Simulation summary

formula, space group, method, K0 [GPa]
Al2NP, P3m1, PET-OMat-S (machine-learned potential), 113
sodium zinc arsenide (NaZnAs), "P4/nmm, No. 129", DFT (PBEsol), 43